Computed values

[r2SCAN] (101)-oriented CoFe3 surface (I4/mmm), Fe termination above Fe, Fe, Fe and Co and, on the other side, Fe termination above Co, Fe and Co: average surface energy = 2.82 J m-2, mean tensile surface stress averaged over in-plane directions = 1.8 N/m
[r2SCAN] (100)-oriented C15 Laves phase Ir2Ce surface, 2 Ir termination above Ce and, on the other side, Ce termination above 2 Ir: average surface energy = 1.93 J m-2, mean tensile surface stress averaged over in-plane directions = 1.8 N/m
[r2SCAN] (100)-oriented Sn3CaBa surface (Cmce), 2 Ca termination above Ba and, on the other side, 2 Sn termination above Ba2Sn4: average surface energy = 0.69 J m-2, mean tensile surface stress averaged over in-plane directions = 0.5 N/m
[r2SCAN] (011)-oriented Bi2TiZr3 surface (Immm), Bi termination above Ti and, on the other side, Zr termination above Zr and Zr: average surface energy = 1.47 J m-2, mean tensile surface stress averaged over in-plane directions = 1.7 N/m
[r2SCAN] (0001)-oriented MoZnN2 surface (P63mc), Zn termination above N and, on the other side, N termination above Mo: average surface energy = 2.26 J m-2, mean tensile surface stress averaged over in-plane directions = 1.1 N/m
[r2SCAN] (0001)-oriented Al9IrBa surface (P63/mmc), BaIrAl3 termination above 3 Al and, on the other side, 3 Al termination above 3 Al: average surface energy = 1.12 J m-2, mean tensile surface stress averaged over in-plane directions = 2.6 N/m
[r2SCAN] (010)-oriented GaNb5 surface (Cmmm), NbGa termination above Nb and, on the other side, Nb termination above Nb and Nb: average surface energy = 1.96 J m-2, mean tensile surface stress averaged over in-plane directions = 2.8 N/m
[r²SCAN+rVV10] (041)-oriented NbSe5 surface (Cmcm), Se termination above Se, Nb, 2 Se, Se and 2 Se and, on the other side, Se termination above Se, Se, Nb, Se, 2 Se, Se and 2 Se: average surface energy = 0.26 J m-2, mean tensile surface stress averaged over in-plane directions = 0.2 N/m
[r2SCAN] yttrium dodecaboride (YB12) (Fm-3m), (110)-oriented surface, 5 B termination above 5 B and, on the other side, YB2 termination above 5 B: average surface energy = 2.98 J m-2, mean tensile surface stress averaged over in-plane directions = 1.9 N/m
[r2SCAN] (211)-oriented Sc5Cu5O13 surface (P1), O termination above 2 O and, on the other side, O termination above O and 3 O: average surface energy = 0.93 J m-2, mean tensile surface stress averaged over in-plane directions = 1.4 N/m
[r2SCAN] SrPdSnGe2 (I4mm), (001) surface, ending in Sr over Sn and, on the other side, ending in Pd over 2 Ge: average surface energy = 0.86 J m-2, mean tensile surface stress averaged over in-plane directions = -0.1 N/m
[r²SCAN+rVV10] (0001)-oriented AuSr8N4 surface (R-3m), 4 Sr termination above 4 N and, on the other side, Au termination above 4 Sr: average surface energy = 0.57 J m-2, mean tensile surface stress averaged over in-plane directions = -0.2 N/m
[r2SCAN] (100)-oriented RhCr3N surface (Pm-3m), CrRh termination above Cr2N and, on the other side, Cr2N termination above CrRh: average surface energy = 1.86 J m-2, mean tensile surface stress averaged over in-plane directions = 1.7 N/m
[r²SCAN+rVV10] (0001)-oriented Gd2(C3H2O6)3·6H2O surface (R32), 3 H termination above 3 H and 3 O and, on the other side, Gd termination above 3 O: average surface energy = 0.39 J m-2, lowest empty surface level below the bottom of the conduction band = 0.40 eV, mean tensile surface stress averaged over in-plane directions = 0.5 N/m
[r2SCAN] (20-23)-oriented TlZnSm surface (P63/mmc), half a layer of Zn termination above Sm and, on the other side, half a layer of Zn termination above Tl: average surface energy = 1.07 J m-2, mean tensile surface stress averaged over in-plane directions = 0.7 N/m
[r2SCAN] (001)-oriented MnMoAs2 surface (Pmn21), half a layer of As termination above Mo and, on the other side, half a layer of As termination above As and Mn: average surface energy = 1.22 J m-2, mean tensile surface stress averaged over in-plane directions = -0.5 N/m
[r2SCAN] VCr2Ga (Ama2), (100) surface, ending in Cr over VCrGa and, on the other side, ending in VCrGa over Cr: average surface energy = 2.04 J m-2, mean tensile surface stress averaged over in-plane directions = 0.8 N/m
[r2SCAN] (11-20)-oriented Rh3CaB2 surface (P6/mmm), CaRhB2 termination above 2 Rh and, on the other side, 2 Rh termination above CaRhB2: average surface energy = 2.36 J m-2, mean tensile surface stress averaged over in-plane directions = 0.1 N/m
[r2SCAN] (100)-oriented Co6Ti2B surface (Fm-3m), half a layer of Co termination above 2 Ti and, on the other side, half a layer of Co termination above Co4B: average surface energy = 2.88 J m-2, mean tensile surface stress averaged over in-plane directions = 1.8 N/m
[r2SCAN] (103)-oriented Rh2BaGeP surface (I4mm), Rh termination above P and, on the other side, Rh termination above Ge: average surface energy = 0.99 J m-2, mean tensile surface stress averaged over in-plane directions = -0.1 N/m
[r2SCAN] (010)-oriented olivine-type sodium tetrachlorozincate surface, half a layer of Na termination above Cl: average surface energy = 0.25 J m-2, position of filled surface states above the valence band edge = 0.68 eV, mean tensile surface stress averaged over in-plane directions = 0.0 N/m
[r2SCAN] (011)-oriented UNa2TeO7 surface (Ama2), half a layer of O termination above 2 O and, on the other side, half a layer of O termination above O: average surface energy = 1.03 J m-2, mean tensile surface stress averaged over in-plane directions = 0.0 N/m
[r²SCAN+rVV10] (210)-oriented CdMg3Te4 surface (P-43m), half a layer of Mg termination above half a layer of Te, Mg (out of MgCd) and 2 Te and, on the other side, Cd (out of MgCd) termination above half a layer of Te, half a layer of Mg and 2 Te: average surface energy = 0.52 J m-2, position of filled surface states above the valence band edge = 0.29 eV, mean tensile surface stress averaged over in-plane directions = 0.0 N/m
[r2SCAN] (010)-oriented orthorhombic potassium cadmium trifluoride surface (Pnma), KF termination above F and, on the other side, F termination above Cd: average surface energy = 0.47 J m-2, lowest empty surface level below the bottom of the conduction band = 0.29 eV, mean tensile surface stress averaged over in-plane directions = 0.5 N/m
[r2SCAN] (110)-oriented Al8Mn4Sc surface (I4/mmm), 2 Mn termination above 2 Al and, on the other side, 2 Al termination above 2 Al and ScMn2: average surface energy = 1.82 J m-2, mean tensile surface stress averaged over in-plane directions = 0.9 N/m
[r²SCAN+rVV10] (100)-oriented Cd4Te3S surface (Pmm2), Cd2TeS termination above Cd2Te2 and, on the other side, Cd2Te2 termination above Cd2TeS: average surface energy = 0.38 J m-2, mean tensile surface stress averaged over in-plane directions = 0.3 N/m
[r2SCAN] (011)-oriented Ni2GeSi surface (Pmc21), Ge termination above Ge and 2 Ni and, on the other side, Si termination above Si and 2 Ni: average surface energy = 1.70 J m-2, mean tensile surface stress averaged over in-plane directions = 3.0 N/m
[r2SCAN] MgTiIrAl (F-43m), (111) surface, ending in half a plane of Mg over Al and, on the other side, ending in half a plane of Mg over Ti: average surface energy = 1.92 J m-2, mean tensile surface stress averaged over in-plane directions = 2.9 N/m
[r2SCAN] (111)-oriented η-carbide-type Fe3W3N surface, 3 W termination above FeN3 and, on the other side, 3 Fe termination above 3 W: average surface energy = 2.54 J m-2, mean tensile surface stress averaged over in-plane directions = 2.7 N/m
[r2SCAN] (111)-oriented Al10Co2Y surface (Cmcm), Al termination above 2 Al and, on the other side, Al termination above Al, Al and Al: average surface energy = 1.46 J m-2, mean tensile surface stress averaged over in-plane directions = 2.1 N/m
[r2SCAN] (10-14)-oriented Ru3Nb2Ge2 surface (R3m), 3 Ru termination above NbGe and, on the other side, NbGe termination above NbGe: average surface energy = 2.71 J m-2, mean tensile surface stress averaged over in-plane directions = 3.4 N/m
[r2SCAN] MnFe3Si4 (R3), (01-12) surface, ending in Si over FeSi: average surface energy = 1.91 J m-2, mean tensile surface stress averaged over in-plane directions = 1.4 N/m